First-principles data

r²SCAN+rVV10 gives a free-standing (001) film of 6 cation layers cut from monoclinic (P21/c) Hf0.5Zr0.5O2 (Hf and Zr in alternate planes, with 2 NH3 taken up on each face per 27 Å² cell) (remark: not checked against measurements; sensitive to the arrangement of H) a mean bond length of NH2 bound to 2 cations (at the face with the lower vacuum level) of 2.28 Å, a mean Bader charge of NH2 bound to 2 cations (at the face with the lower vacuum level) of -0.62 e, a mean bond length of NH3 bound to 1 cation (at the face with the lower vacuum level) of 2.43 Å, a mean Bader charge of NH3 bound to 1 cation (at the face with the lower vacuum level) of 0.04 e, a mean bond length of O bound to 2 cations (at the face with the lower vacuum level) of 2.04 Å and a mean Bader charge of O bound to 2 cations (at the face with the lower vacuum level) of -1.29 e.

r²SCAN+rVV10 gives an unsupported (110) nanosheet comprising 8 cationic layers of m-ZrO2 (P21/c) (after adsorption of 3 NH3 per 39 Å² on each of the two surfaces) (remark: not checked against measurements) a mean bond length of NH2 bound to 2 cations (at the surface) of 2.29 Å, a mean Bader charge of NH2 bound to 2 cations (at the surface) of -0.62 e, a mean Bader charge of NH3 bound to no cations (at the surface) of 0.01 e, a mean bond length of NH3 bound to 1 cation (at the surface) of 2.36 Å, a mean Bader charge of NH3 bound to 1 cation (at the surface) of 0.05 e and a mean bond length of O bound to 3 cations (at the surface) of 2.12 Å.

r²SCAN+rVV10 predicts that a free-standing (001) film of 6 cation layers cut from monoclinic (P21/c) HfO2 (with 2 NH3 taken up on each face per 26 Å² cell) (remark: not checked against measurements) has a mean bond length of NH2 bound to 2 cations (at the surface) of 2.27 Å, a mean Bader charge of NH2 bound to 2 cations (at the surface) of -0.62 e, a mean bond length of NH3 bound to 1 cation (at the surface) of 2.43 Å, a mean Bader charge of NH3 bound to 1 cation (at the surface) of 0.04 e, a mean bond length of O bound to 2 cations (at the surface) of 2.04 Å and a mean Bader charge of O bound to 2 cations (at the surface) of -1.29 e.